Simulation summary

α-cristobalite SiO₂(101) surface with 4.9 single silanol groups per nm², band of the O-H stretch of hydrogen-bonded OH bonded to Si (the lower in wavenumber of 2 such; one mode per cell) at the reacting site after the step O-H* + Hf(OiPr)4 → O-Hf(OiPr)3* + iPrOH, supercell cross-section 1.6 nm² by r2SCAN+rVV10 (remark: the product may have lower forms) => mean length of the stretching bonds 0.989 Å, Cartesian force constant between the bond's two atoms (along the bond) 37.1 eV/Å², hydrogen-bond length from H to O 1.76 Å
ordered Hf₀.₅Zr₀.₅O₂ (Pc), Cr(Hf) center, polar orthorhombic phase, Hf and Zr in alternate (001) planes, charge -2, spin 2, about C1 symmetry, nucleus: O with 2 Zr at 1.95 to 2.05 Å and 1 Cr at 2.28 Å, 2.28 Å from the atom with the most spin by r2SCAN on HSE06 geometries => quadrupole coupling eQVzz/h of ¹⁷O 0.96 MHz, net spin on the atom (in its Voronoi cell) 0.052 electrons
the second transition state in the aqueous cleavage of the Si-C bond of SiH-CH2 at a corner of the cage Si4(CH2)6, whose other corners bear H (a cluster model of SiC) by water, 3 further explicit waters, in pure water, associative path; at this point: Si-C breaks and H transfer by B3LYP-D4/C-PCM => Si-C distance (bond to the leaving group) 2.485 Å, magnitude of the imaginary frequency 375 cm-1
interface between Si₄O₅N₂ and Si(001), Si dangling bond (backed by three Si, a centre of the Pb family) with added SH near the interface, Si side of interface 1, d = 0.9 Å by HSE06 (remark: one site in one model; shallow levels aren't counted; a lower structure may be missing) => stable charge across the gap of Si 0.00 e
bilayer of WSiGeN4 (N-Si-N-W-N-Ge-N from the bottom) on WSi2N4 in AbBcBbA CaAbAaC stacking, stacking sequence read from the bottom up, capital letters denote anions, lattice-matched by strain by rev-vdW-DF2 (remark: not checked against measurements) => theoretical band gap 1.7 eV
beta-Si₃N₄, Se(N) center, N position 2c on the triad axis, defect charge -1, n_defect = 1 × 10²⁰ cm⁻³, carrier–phonon scattering omitted by r2SCAN + T-matrix and Boltzmann transport (remark: this method missed its lab check on dopants that give free carriers; the defect's scattering is probably a little low; this method makes the pure crystal's conductivity far too high) => mean phonon-defect scattering rate (2 THz) 1.7 ns⁻¹, mean phonon-defect scattering rate (3 THz) 24 ns⁻¹, mean phonon-defect scattering rate (4 THz) 200 ns⁻¹, mean phonon-defect scattering rate (6 THz) 180 ns⁻¹, mean phonon-defect scattering rate (8 THz) 170 ns⁻¹, mean phonon-defect scattering rate (12 THz) 160 ns⁻¹
a-In–Ga–Zn–O with cation ratio In:Ga:Zn = 1:1:2, Zn atom (bonded to 4 O; 3.62 Å from the defect) at interstitial H (charge +1; as a hydroxyl; nearest metals Zn at 2.3 Å, Zn at 2.4 Å, Ga at 2.8 Å, Zn at 3.1 Å and Ga at 3.2 Å) by r2SCAN (remark: such values missed their lab check; a learned potential made the glass) => quadrupole coupling C_Q of ⁶⁷Zn -15.6 MHz, field-gradient asymmetry η 0.77
bare W(110) slab, one impact of a neutral 75 eV Ar atom, normal incidence, aimed 0.1 Å from the topmost W atom, impact parameters 0.10 Å to top-layer W and 1.48 Å to W lying 2.1 Å below the top, slab temperature 0 K, depth measured from the topmost host atom (negative above it) by r2SCAN molecular dynamics (remark: one trajectory, not a mean) => depth of the projectile (at 21.7 fs) -1.30 Å, depth of the projectile (at 27.2 fs) -1.95 Å, depth of the projectile (at 32.3 fs) -2.58 Å, depth of the projectile (at 37.3 fs) -3.21 Å, depth of the projectile (at 42.3 fs) -3.85 Å
cluster of 4 Re atoms on Ta(110), no reaction with the surface by r2SCAN+rVV10 (remark: this method missed its lab check; the program warned about an electronic state) => energy of the heaped or upright form less the flat-lying form 2.34 eV
N on O's site with added H near the interface of amorphous Al2O3 on ZnO(11-20), 2.3 Å from interface 1 on the ZnO side by r2SCAN (remark: one site in one model; not checked against measurements) => binding energy (positive if bound) relative to a free H atom (charge +2 before and after) 3.53 eV, binding energy (positive if bound) relative to a free H atom (charge 0 before and after) 3.97 eV, binding energy (positive if bound) relative to a free H atom (Fermi level at mid-gap of ZnO) 3.97 eV, binding energy (positive if bound) relative to a free H atom (Fermi level at the CBM of ZnO) 3.50 eV
a shorted capacitor of tetragonal (P4mm) PbTiO3 (001) between Pt(001) electrodes, 17 cation planes thick, ending in PbO, fcc Pt strained to fit the film, abrupt single-domain model, with Ba in place of all the outermost cations at its top interface, polarized toward the top interface by r2SCAN+rVV10 (remark: not checked against measurements) => out-of-plane strain in the film's middle (relative to the bulk at the same in-plane lattice) -2.2 %, mean out-of-plane polar cation-anion offset in the bulk 0.41 Å
gas-phase dissociative ionization e⁻ + SnF(hmds) → Sn(hmds)⁺ + F + 2 e⁻, hmds: bis(trimethylsilyl)amido by ωB97M-V//ωB97X-D3(BJ) (remark: not checked against measurements) => thermochemical threshold energy at 0 K 11.00 eV
C (Fd3̄m), O(C)-O(C) associate, charge -1, spin 1/2, about Cs symmetry, nucleus: O with 2 C at 1.38 Å, part of the defect, 2.04 Å from the atom with the most spin by HSE06 => net p spin on the atom (in its PAW sphere) 0.072 electrons
bare GaN(10-10), ordered monolayer of the sulfonic acid C18H38O3S (R-SO3H → RSO3* + H*, R = octadecyl, H* on a surface anion) by rev-vdW-DF2 (remark: not checked against measurements; a small difference, which magnifies errors) => reaction energy per added molecule (on going from 2.43 to 3.04 per nm², negative if favourable) -5.4 eV, reaction energy per added molecule (on going from 3.04 to 4.06 per nm², negative if favourable) -4.1 eV
hydroxylated w-ZnO(0001) with a bridging OH coverage of 5.6 nm⁻², surface Zn atom (bonded to 4 O; 1.3 Å below the adsorbate-free surface's top heavy atom) beside the adsorbed product of the step OH* + HCOOH → O2CH* + H2O, 0.92 nm⁻² coverage by r2SCAN on r2SCAN+rVV10 geometries (remark: the slab has an unscreened polarization field; the product may have lower forms) => Bader charge of Zn (ground state) 1.29 e, Bader charge of Zn (with the core hole, counting its charge) 1.85 e
vacancy-compensated, anion-doped Pca2₁ ZrO₂ with N on 3.12% of anion sites and 1.56% of O sites empty, (111) film at 0% biaxial strain, Zr32O61N2 cell, lowest unconstrained path found for polarization reversal in 32 formula units by LDA (remark: not checked against measurements; its saddle is one of uniform reversal) => switching barrier 24.9 meV per formula unit